| Crystal | System | Method | Remark | Result |
|---|---|---|---|---|
| α-quartz SiO2(0001) with 9.7 geminal silanols per nm² | C atom (in C8H25N4Zr; bonded to 3 H and N; one of 8 alike) of reacted Zr(NMe2)4 (turned into C8H25N4Zr (with H from the slab, on O)), coverage 0.70 per nm² | r2SCAN ΔSCF on r2SCAN+rVV10 geometries | not checked against measurements; other products may be lower | ΔBE(C 1s) relative to C bound to 3 H and N in Zr(NMe2)4(g) -0.13 eV; initial-state C 1s binding-energy shift vs. C bound to 3 H and N in Zr(NMe2)4(g) 0.47 eV; final-state (screening) part of the C 1s shift (relative to C bonded to 3 H and N in gaseous Zr(NMe2)4) -0.60 eV |
| hydroxyl-covered monoclinic HfO$_{2}$($\bar{1}$11) with OH densities of 2.3 nm⁻² (terminal) and 2.3 nm⁻² (bridging) | C atom (in C3H9HfNO; bonded to 3 H and C) of the adsorbed product of the step (O)2Hf(NEtMe)2* + H2O → (O)2Hf(NEtMe)(OH)* + HNEtMe (earlier: Hf(NEtMe)4 binds at O-H and loses NEtMe as HNEtMe, then the grafted group loses NEtMe as HNEtMe to another O-H), 0.76 nm⁻² coverage | PBEsol ΔSCF on r2SCAN+rVV10 geometries | not checked against measurements; the product may have lower forms | C 1s core-level shift vs. C bound to 3 H and another C in gas-phase TEMAH 0.00 eV |
| bare (0001)-oriented ruthenium surface | C atom (bonded to H and 2 C, and to Ru of the surface; one of 5 alike) of intact adsorbed benzaldehyde, 0.99 nm⁻² coverage | r2SCAN ΔSCF on r2SCAN+rVV10 geometries | not checked against measurements | core-level C 1s binding-energy shift (relative to C bonded to H and 2 C in gaseous benzaldehyde, 1.39 and 1.39 Å from its heavy neighbours, after adding the adsorbate-free surface's work function) -1.42 eV; initial-state part of the C 1s shift (relative to C bonded to H and 2 C in gaseous benzaldehyde, 1.39 and 1.39 Å from its heavy neighbours, after adding the adsorbate-free surface's work function) 1.26 eV; final-state (screening) part of the C 1s shift (relative to C bonded to H and 2 C in gaseous benzaldehyde, 1.39 and 1.39 Å from its heavy neighbours, after adding the adsorbate-free surface's work function) -2.68 eV |